Simulation summary

Within a calculation of effective masses (r2SCAN on HSE06's structure, without spin-orbit coupling), C3N6Sc2 in R-3c, rhombohedral is found to have a distance from the electrons' edge to the other spin's of 0.00 eV, an electrons' distance to the next band at their edge of 0.19 eV, a holes' least distance to the next band, among the states near their edge of 0.00 eV, a hole mass in the lightest direction of 1.33 mₑ, a hole mass in the heaviest direction of 4.45 mₑ and a distance from the holes' edge to the other spin's of 0.00 eV.
GdO6TaTi in P212121, orthorhombic was studied in DFT (r2SCAN) (remark: the magnetic order is undecided), where its largest atomic moment equals 6.88 μB, its magnetisation equals 0.00 T and its lead of parallel spins over the best other order equals -1 meV per magnetic atom.
Au8GeAs15 in P1 was studied in DFT (r2SCAN), where its bulk modulus equals 50 GPa.
KNbTe2 in P63/mmc (elements: metals) was studied in r2SCAN+rVV10, where its energy of the cheapest swap of two unlike atoms equals 4.25 eV.
The (113) surface plane of BiThZr in P4/nmm, tetragonal was studied in r2SCAN+rVV10, where its surface energy equals 1.45 J/m2.
Within DFT (r2SCAN), AsCuRb2 in Cmcm, orthorhombic is found to have a shear modulus of 8 GPa and a Young's modulus of 21 GPa.
NaZr3Nb6N6S6 in P-31m was studied in DFT (r2SCAN), where its magnetic moment equals 0.00 μB/atom.
GdMo5O8 in P21/c, monoclinic was studied in r2SCAN+U, where its formation energy equals -1.99 eV/atom.
AgIn6Li2Se12Tl3 in C2/m, monoclinic was studied in hybrid DFT (HSE06), where its calculated band gap with spin-orbit coupling equals 0.72 eV.
Within DFT (r2SCAN), Ca3Ni2 in R-3 is found to have a volume of 24.6 Å³/atom.
Ni11Ir24In in Pmmm was studied in DFT (r2SCAN), where its volume equals 13.3 Å³/atom.
The (113) surface plane of Ni5PtZn2 in P-4m2, tetragonal was studied in DFT (r2SCAN), where its work function equals 4.74 eV.
Within r2SCAN+rVV10, Mg13Sb9 in R-3m, rhombohedral is found to have a bulk modulus of 27 GPa.
Within DFT (r2SCAN), Pa3Si in P63/mmc is found to have a formation energy of -0.20 eV/atom.
KN5Zr4 in R-3m, rhombohedral was studied in DFT (PBEsol), where its shear modulus equals 100 GPa and its Young's modulus equals 252 GPa.
Within DFT (r2SCAN), Ca2GeS4Sr in P31, trigonal is found to have a volume of 24.3 Å³/atom.
Ag2Ta6N5 in P-3m1 was studied in DFT (LDA), where its shear modulus equals 107 GPa and its Young's modulus equals 284 GPa.
Within DFT (r2SCAN), ordered InAs0.5P0.5 in I-42d, tetragonal is found to have a shear modulus of 32 GPa and a Young's modulus of 81 GPa.
The (100) surface plane of BiPtSb in P213, cubic was studied in DFT (r2SCAN) (remark: on (100), next to Pt), where its barrier to splitting gaseous H2 in r2SCAN equals 0.4 eV, its transition-state energy for splitting H2 in r2SCAN equals 0.40 eV and its energy of H2's fragments side by side in r2SCAN equals 0.33 eV.
Within DFT (r2SCAN), IrNNa2 in Immm, orthorhombic is found to have a density of 5.91 g/cm³, an energy above competing phases of -154 meV/atom, a cohesive energy of 3.74 eV/atom and a states at Fermi level of 0.18 per eV per atom.
The (111) surface plane of Al4CHfSe6 in F-43m, cubic was studied in DFT (r2SCAN), where its surface energy equals 0.75 J/m2.
Within DFT (r2SCAN), In2Mg2N3Na2Zr6 in P-3m1, trigonal is found to have a magnetic moment of 0.00 μB/atom.
GeSr4Te2 in I-42d, tetragonal was studied in r2SCAN+rVV10, where its volume equals 34.0 Å³/atom.
Within DFT (r2SCAN), GeSbTa5W17 in I4/mmm, tetragonal is found to have an elongation of the equilibrium shape of 1, a flatness of the equilibrium shape of 31.69, a share of the equilibrium shape on its main form of face of 94 % and a sphericity of the equilibrium shape of 0.23.
K2O11Sb4 in C2/m, monoclinic was studied in r2SCAN, harmonic, where its lowest optical phonon at Γ (negative if imaginary) by r2SCAN equals 21 cm⁻¹, its highest phonon at Γ without the LO shift by r2SCAN equals 848 cm⁻¹, its lowest phonon among the waves that double the cell (negative if imaginary) by r2SCAN equals 19 cm⁻¹, its most imaginary phonon (negative, or 0 if there is none) by r2SCAN equals 0 cm⁻¹, its top of the phonon spectrum by r2SCAN equals 856 cm⁻¹ and its mean phonon frequency by r2SCAN equals 365 cm⁻¹.
The (001) surface plane of STa2 in P4/nmm, tetragonal was studied in r2SCAN+rVV10, where its surface energy equals 0.36 J/m2.
Within DFT (r2SCAN), the (001) surface plane of Cu9Mg10Si2 in Fmm2, orthorhombic is found to have a work function of 4.06 eV.
Within DFT (r2SCAN), HfMgN2 in I41/amd, tetragonal is found to have a volume of 11.1 Å³/atom.
Within hybrid DFT (HSE06), CuGaS4SrZn in P31, trigonal is found to have a calculated band gap of 2.76 eV.
CdGe2Li4Se6Te in Cc, monoclinic was studied in r2SCAN+rVV10, where its formation energy equals -0.84 eV/atom.
The (11-1) surface plane of ordered Cs1.875Na0.125PdI2Cl4 in C2, monoclinic was studied in DFT (r2SCAN), where its surface energy equals 0.12 J/m2.
Within r2SCAN, with faces that a learned potential relaxed and DFT didn't, O3PtSr in Pbca, orthorhombic is found to have a formation energy of a 5 nm particle, from slabs that a learned potential relaxed and DFT didn't of -1.588 eV per atom.